Computed values

compound	symmetry	case	theory	result
GaMgS2Cl	P-3m1	-	r²SCAN	atomic volume 21.9 Å3/atom
SnAu4Cu2Pd3	Pmmm	-	r2SCAN+rVV10	magnetic moment 0.00 Bohr magnetons per atom
Mo4TaTi	P4/mmm	-	revTPSS	atomic volume 15.8 Å3/atom
alpha-MoNa2O4	-	-	r²SCAN	self-trapping energy of the hole polaron 0.64 eV; self-trapped hole level depth 1.60 eV
Ag2SiTeO6	R3	-	r2SCAN+rVV10	density ρ 6.41 g cm⁻³; formation energy ΔEcp relative to the most competing phases 50 meV atom⁻¹; cohesive energy (E_coh) 4.43 eV/atom
YbSr6Ba2S9	P-31m	neutral sulfur vacancy defect (Vac_{S}), S-rich limit	r2SCAN+rVV10	energy of formation 5.31 eV
Mg23Ca6	Fm-3m	-	BEEF-vdW	atomic volume 27.0 Å3/atom
Zn2OCN2	P-4m2	-	r²SCAN	density ρ 4.16 g cm⁻³; formation energy ΔEcp relative to the most competing phases 16 meV atom⁻¹; cohesive energy (E_coh) 4.46 eV/atom
MnSrO3(211) slab	Pm-3m	-	r²SCAN	E_surf 1.35 J m-2
AgHgBF10	R-3	-	r2SCAN+rVV10	magnetic moment 0.00 Bohr magnetons per atom
Hg3Er2Na2	I4/mmm	-	r2SCAN+rVV10	modulus of elasticity in shear 15 GPa; E 37 GPa
Tc4ZrGe2	P4_2/mnm	-	r²SCAN	magnetic moment 0.00 Bohr magnetons per atom
VTiC2	R-3m	-	r²SCAN	density ρ 5.39 g cm⁻³; formation energy ΔEcp relative to the most competing phases 25 meV atom⁻¹; cohesive energy (E_coh) 6.91 eV/atom; DOS at EF 0.40 per eV per atom
SnBa25F54	P1	-	r²SCAN	density ρ 4.75 g cm⁻³; formation energy ΔEcp relative to the most competing phases 33 meV atom⁻¹; cohesive energy (E_coh) 5.34 eV/atom
Li2WO4·H2O	Cc	-	HSE06	computed minimum vertical gap between the valence and conduction bands 6.80 eV; computed Eg (with SOC) 6.71 eV
AlSi2C2N	P3m1	-	HSE06	computed VBM–CBM gap 0.76 eV
cubic Laves phase Cr2Ta(111) slab	-	non-spin-polarized	r²SCAN	E_surf 3.71 J m-2
BeB12N2	R-3m	-	HSE06 with spin-orbit coupling where it matters, at 300 K	valence-band DOS effective mass md* from HSE06 1.24 m_e
MgLi4Ge2Se7	Cc	-	the study of doping limits (r2SCAN, against HSE06's band edges)	p-type dopability limit above the valence band edge 0.75 eV; E_CBM − E_pin for n-type doping 1.21 eV; min(n-type doping limit below CBM, p-type doping limit above VBM) 0.75 eV
Ti7C6(12-32) slab	R-3	-	r²SCAN	E_surf 2.00 J m-2
TiMn2O5	Cmc2_1	-	HSE06	largest local moment 3.32 Bohr magnetons; μ0M 0.00 T; min(E_non-FM) − EFM -2 meV per magnetic atom
Mo3Ca2As3	P-6m2	-	r²SCAN	formation enthalpy -0.75 eV/atom
Ca4Ga6O12(O2)	R3m	-	r²SCAN	self-trapping energy of the hole polaron 1.60 eV; self-trapped hole level depth 3.11 eV
Zr2ScLiN4	R-3m	-	r²SCAN	density ρ 5.13 g cm⁻³; formation energy ΔEcp relative to the most competing phases 33 meV atom⁻¹; cohesive energy (E_coh) 6.31 eV/atom